Simulation summary

r²SCAN gives Al2GaLaPd (space group Imm2) an orbital-resolved DOS at EF for La 5d (eV⁻¹ per La atom) of 0.78, an orbital-resolved DOS at EF for La 4f (eV⁻¹ per La atom) of 0.082, an orbital-resolved DOS at EF for Pd 4d (eV⁻¹ per Pd atom) of 0.17, an orbital-resolved DOS at EF for Ga 4s (eV⁻¹ per Ga atom) of 0.029, an orbital-resolved DOS at EF for Ga 4p (eV⁻¹ per Ga atom) of 0.38 and an orbital-resolved DOS at EF for Al 3p (eV⁻¹ per Al atom) of 0.30.

r²SCAN gives Ca3IrZn (space group P2_1/c) an orbital-resolved DOS at EF for Ca 3d (eV⁻¹ per Ca atom) of 0.49, an orbital-resolved DOS at EF for Ir 5d (eV⁻¹ per Ir atom) of 0.31 and an orbital-resolved DOS at EF for Zn 3d (eV⁻¹ per Zn atom) of 0.008.

r²SCAN gives La2NiPd3Ge4 (space group P-4m2) an orbital-resolved DOS at EF for La 5d (eV⁻¹ per La atom) of 0.77, an orbital-resolved DOS at EF for La 4f (eV⁻¹ per La atom) of 0.093, an orbital-resolved DOS at EF for Ni 3d (eV⁻¹ per Ni atom) of 0.91, an orbital-resolved DOS at EF for Pd 4d (eV⁻¹ per Pd atom) of 0.28, an orbital-resolved DOS at EF for Ge 4s (eV⁻¹ per Ge atom) of 0.059 and an orbital-resolved DOS at EF for Ge 4p (eV⁻¹ per Ge atom) of 0.46.

r²SCAN gives Ga6IrSc2 (space group Cmmm) an orbital-resolved DOS at EF for Sc 3d (eV⁻¹ per Sc atom) of 0.52, an orbital-resolved DOS at EF for Ir 5d (eV⁻¹ per Ir atom) of 0.35, an orbital-resolved DOS at EF for Ga 4s (eV⁻¹ per Ga atom) of 0.032 and an orbital-resolved DOS at EF for Ga 4p (eV⁻¹ per Ga atom) of 0.18.

r²SCAN gives Ag3Au12Sn (space group P4/mmm) an orbital-resolved DOS at EF for Ag 4d (eV⁻¹ per Ag atom) of 0.039, an orbital-resolved DOS at EF for Au 5d (eV⁻¹ per Au atom) of 0.096, an orbital-resolved DOS at EF for Sn 5s (eV⁻¹ per Sn atom) of 0.13 and an orbital-resolved DOS at EF for Sn 5p (eV⁻¹ per Sn atom) of 0.51.

r²SCAN predicts that Ca2Pt3Si4Ti (space group P-4m2) has an orbital-resolved DOS at EF for Ca 3d (eV⁻¹ per Ca atom) of 0.22, an orbital-resolved DOS at EF for Ti 3d (eV⁻¹ per Ti atom) of 1.08, an orbital-resolved DOS at EF for Pt 5d (eV⁻¹ per Pt atom) of 0.23 and an orbital-resolved DOS at EF for Si 3p (eV⁻¹ per Si atom) of 0.30.

r²SCAN gives Y6SbS4 (space group Cmcm) an orbital-resolved DOS at EF for Y 4d (eV⁻¹ per Y atom) of 0.87, an orbital-resolved DOS at EF for Sb 5s (eV⁻¹ per Sb atom) of 0.010, an orbital-resolved DOS at EF for Sb 5p (eV⁻¹ per Sb atom) of 0.070 and an orbital-resolved DOS at EF for S 3p (eV⁻¹ per S atom) of 0.079.

r2SCAN+rVV10 gives As2PSbY4 (space group P2/m) an orbital-resolved DOS at EF for Y 4d (eV⁻¹ per Y atom) of 0.093, an orbital-resolved DOS at EF for Sb 5s (eV⁻¹ per Sb atom) of 0.00, an orbital-resolved DOS at EF for Sb 5p (eV⁻¹ per Sb atom) of 0.094, an orbital-resolved DOS at EF for As 4s (eV⁻¹ per As atom) of 0.00, an orbital-resolved DOS at EF for As 4p (eV⁻¹ per As atom) of 0.071 and an orbital-resolved DOS at EF for P 3p (eV⁻¹ per P atom) of 0.067.